DFT results

| compound | symmetry | method | remark | result |
|---|---|---|---|---|
| Fm-3m Ag(100) on P42/mnm MgSb2O6(100) | - | r2SCAN+rVV10 | this method failed a lab check: work of separation | W_sep 1.14 J/m² |
| interface of InAs with In0.25Al0.75As0.375Sb0.625, pseudomorphic on AlSb(001) | - | HSE06 with spin–orbit coupling | - | conduction band lineup (In0.25Al0.75As0.375Sb0.625 measured from InAs) 1.24 eV; valence band lineup (InAs measured from In0.25Al0.75As0.375Sb0.625) -0.107 eV; calculated energy gap of InAs 0.175 eV; calculated energy gap of In0.25Al0.75As0.375Sb0.625 1.31 eV |
| 1L-WTeS/1L-WSe2 | - | r2SCAN+rVV10 | - | interfacial binding energy (Eb) 17.7 meV/Å²; interlayer distance d 3.45 Å; interfacial dipole 0.0625 eV |
| YTa2N4 | Cmcm | r²SCAN | - | cell volume per atom 12 Å³ per atom |
| Fm-3m BaTe(100) on P21/c Ba3As14(001) | - | r2SCAN+rVV10 | - | W_sep 0.260 J/m²; shortest distance across the interface 3.22 Å; interfacial dipole -0.306 eV |
| fluorite-type HgF2(111)/cubic CaF2(111) | - | r2SCAN+rVV10 | - | W_sep 1.06 J/m²; shortest distance across the interface 2.36 Å; interfacial dipole 0.400 eV |
| trigonal SrSb2O6(10-11)/tetragonal Bi2O2Se(112) heterointerface | - | r2SCAN+rVV10 with HSE06 band edges | - | valence band lineup (SrSb2O6 measured from Bi2O2Se) -2.62 eV; conduction band lineup (SrSb2O6 measured from Bi2O2Se) 1.29 eV |
| cubic Ir(110)/hexagonal Hf5Al3N(10-10), fit 3 | - | r2SCAN+rVV10 | - | W_sep 5.61 J/m²; shortest distance across the interface 2.48 Å; contact potential across the interface 0.190 eV |
| In2Se3-oct on TeO2 | - | HSE06 with r2SCAN's spin-orbit shift | - | calculated energy gap of TeO2 3.67 eV; calculated energy gap of In2Se3-oct 1.50 eV |
| Fm-3m LiF(100) on P21/m ZrSe3(001) | - | r2SCAN+rVV10 | - | W_sep 0.265 J/m²; shortest distance across the interface 3.08 Å; interfacial dipole 0.0872 eV |
| tetragonal AlGaAs2(100) [zincblende (110)]/defect chalcopyrite ZnAl2Te4(100) heterointerface | - | r2SCAN+rVV10 with HSE06 band edges | - | valence band lineup (AlGaAs2 measured from ZnAl2Te4) 0.459 eV; conduction band lineup (AlGaAs2 measured from ZnAl2Te4) 0.0129 eV |
| Zr5Si3 on Ga2AsSb(110) | - | r2SCAN with HSE06 band edges | this method failed a lab check: a barrier's change between two contacts on one III–V crystal; this method failed a lab check: a barrier's change between two nitrides or other such compounds on Si or Ge | ΦBn 0.141 eV; ΦBp 0.271 eV |
| PrRh4Ga | P6/mmm | PBEsol | - | incompressibility 180 GPa |
| tetragonal WO3(001)/cubic Cs2TeBr6(100) heterointerface | - | r2SCAN+rVV10 with HSE06 band edges | - | valence band lineup (WO3 measured from Cs2TeBr6) -2.16 eV; conduction band lineup (WO3 measured from Cs2TeBr6) -2.93 eV |
| YZr8Al3 | P4/mmm | r²SCAN | - | incompressibility 92 GPa |
| I4/mmm TiH2(101) on Pnma TiSi(001) | - | r2SCAN+rVV10 | - | W_sep 2.11 J/m²; shortest distance across the interface 1.85 Å; contact potential across the interface -0.0286 eV |